- Si₂CN₄ (Aea2), Rh(Si) defect: HSE06 nearest-neighbour Rh–N distance, charge state -2 2.03 Å, Rh displacement from the ideal lattice site, charge state -2 0.40 Å, nearest-neighbour Rh–C distance, charge state -4 1.97 Å, Rh displacement from the ideal lattice site, charge state -4 1.06 Å